Computed values

Within BEEF-vdW, interstitial B in TiPt6Ga (space group P4/mmm) is found to have a binding energy for single-B insertion of -0.22 eV, a change in cell volume induced by one extra boron atom of 12.0 Å³ and a B-induced change in net cell magnetic moment (one atom added) of 0.00 Bohr magnetons.

Within DFT (r2SCAN), interstitial B in Sc2AsS (space group R-3m) is found to have a binding energy for single-B insertion of -2.72 eV, a change in cell volume induced by one extra boron atom of 4.1 Å³ and a B-induced change in net cell magnetic moment (one atom added) of 0.00 Bohr magnetons.

Within DFT (r2SCAN), B at an interstitial site in Zr$_{5}$C$_{3}$N$_{2}$ (space group R-3m) is found to have a binding energy for single-B insertion of -3.06 eV, a change in cell volume induced by one extra boron atom of 6.4 Å³ and a B-induced change in net cell magnetic moment (one atom added) of 0.00 Bohr magnetons.

B at an interstitial site in Hf$_{5}$N$_{2}$ (space group C2/c) was studied in DFT (r2SCAN), where its binding energy for single-B insertion equals 0.66 eV, its change in cell volume induced by one extra boron atom equals 5.7 Å³ and its B-induced change in net cell magnetic moment (one atom added) equals 0.00 Bohr magnetons.

Within r2SCAN+rVV10, B at an interstitial site in Cd$_{4}$TeSe$_{3}$ (space group P-43m) is found to have a binding energy for single-B insertion of -3.66 eV, a change in cell volume induced by one extra boron atom of 17.4 Å³ and a B-induced change in net cell magnetic moment (one atom added) of 0.99 Bohr magnetons.

Within DFT (r2SCAN), B at an interstitial site in Sc$_{2}$NiAl$_{8}$ (space group P4/mmm) is found to have a binding energy for single-B insertion of -1.36 eV, a change in cell volume induced by one extra boron atom of 12.3 Å³ and a B-induced change in net cell magnetic moment (one atom added) of 0.00 Bohr magnetons.

Within DFT (r2SCAN), B at an interstitial site in ScPdPt$_{6}$ (space group P4/mmm) is found to have a binding energy for single-B insertion of 0.73 eV, a change in cell volume induced by one extra boron atom of 10.2 Å³ and a B-induced change in net cell magnetic moment (one atom added) of 0.00 Bohr magnetons.

Within DFT (r2SCAN), interstitial B in Rh$_{7}$B$_{3}$ (space group P6$_{3}$mc) is found to have a binding energy for single-B insertion of 0.11 eV, a change in cell volume induced by one extra boron atom of 7.6 Å³ and a B-induced change in net cell magnetic moment (one atom added) of 0.00 Bohr magnetons.

B at an interstitial site in WC-type TaN was studied in DFT (r2SCAN), where its binding energy for single-B insertion equals -5.92 eV, its change in cell volume induced by one extra boron atom equals 5.8 Å³ and its B-induced change in net cell magnetic moment (one atom added) equals 0.00 Bohr magnetons.

Interstitial B in Lu2Ru2O7 (space group Fd-3m) was studied in DFT (r2SCAN) (remark: may include the filling of a band), where its binding energy for single-B insertion equals 0.26 eV.

Within DFT (r2SCAN), interstitial B in BaPtSi2 (space group Pmmn) is found to have a binding energy for single-B insertion of -2.18 eV, a change in cell volume induced by one extra boron atom of 13.1 Å³ and a B-induced change in net cell magnetic moment (one atom added) of 0.00 Bohr magnetons.

B at an interstitial site in MnFe$_{3}$Si$_{4}$ (space group R3) was studied in DFT (r2SCAN), where its binding energy for single-B insertion equals -1.43 eV, its change in cell volume induced by one extra boron atom equals 6.1 Å³ and its B-induced change in net cell magnetic moment (one atom added) equals -2.9 Bohr magnetons.

Within DFT (r2SCAN), B at an interstitial site in ZnMoN$_{2}$ (space group P6$_{3}$mc) is found to have a binding energy for single-B insertion of -3.23 eV, a change in cell volume induced by one extra boron atom of 6.2 Å³ and a B-induced change in net cell magnetic moment (one atom added) of 0.00 Bohr magnetons.

Within DFT (r2SCAN), B at an interstitial site in Pt$_{2}$Te (space group P6$_{3}$/mmc) (remark: sensitive to the k-mesh) is found to have a binding energy for single-B insertion of -0.76 eV.

B at an interstitial site in Hf$_{3}$ZrN$_{4}$ (space group P6$_{3}$/mmc) was studied in DFT (r2SCAN) (remark: with one N atom pushed out of its site), where its binding energy for single-B insertion equals -2.80 eV and its change in cell volume induced by one extra boron atom equals 13.1 Å³.

B at an interstitial site in Ir$_{2}$Ge$_{5}$ (space group C2/c) was studied in DFT (r2SCAN), where its binding energy for single-B insertion equals -1.34 eV, its change in cell volume induced by one extra boron atom equals 10.4 Å³ and its B-induced change in net cell magnetic moment (one atom added) equals 0.00 Bohr magnetons.